Simulation summary

When V3MnGa2C2 [P-3m1] (P-3m1 order with 17% unlike pairs) is calculated with optB88-vdW (remark: doubtful: it includes the strain energy of another functional's geometry), the energy per atom referenced to the P3m1 atomic arrangement is 0.265 meV atom⁻¹.